CdZnS2 (P-4m2, no. 115), +1% (110) biaxial strain by GGA-PBE -> minimum optical phonon frequency ω_min at the Γ point (imaginary modes negative) 68.62 cm^-1
PtCu3 (Pmmm, no. 47) by DFT-LDA -> cell volume per atom 11.9 Å³/atom
GeSi3 (Pmc21, no. 26), [001], [100] shear strain component = +4.5% by r²SCAN -> average nearest-neighbor distance 2.354 Å, d_min(Ge–first shell) 2.380 Å, maximum distance from Ge to its first-shell neighbors 2.412 Å
TiRuCoNi (F-43m, no. 216) by GGA-PBEsol -> formation energy from the elements -0.16 eV atom⁻¹
Ag3CuNi2Sn2 (Pm, no. 6), +2% [001] uniaxial strain by GGA-PBEsol -> cell volume per atom 15.6 Å³/atom
ReMoS2Se2 (P3m1, no. 156) by DFT-LDA -> DOS at the Fermi level 0.505 states/eV per atom
AgAlSeTe (Cc), -2.4% biaxial strain in the (001) plane by HSE06@PBE -> calculated electronic band gap 1.97 eV
MoZrCrN3 (P3m1) by AM05 (remark: not the ground state) -> total magnetic moment per atom 0.00 μB/atom
TaNb3As2P2 (Cm, no. 8), -2% (001) biaxial strain by PET-OMat-S (machine-learned potential) -> cell volume per atom 16.6 Å³/atom
HfZrO4 (HZO) (Pmmn, no. 59), +1% [100] uniaxial strain by GGA-PBE -> maximum distance from Hf to its first-shell neighbors 2.076 Å, average Poisson strain -0.336 %
La2RuAlO6 (P4/mmm, no. 123) by SevenNet-0 (machine-learned potential) (remark: without LO-TO splitting) -> highest optical phonon frequency at Γ 708 cm^-1
PbGeCSe (R3m), at 2 GPa by r²SCAN -> cell volume per atom 23.8 Å³/atom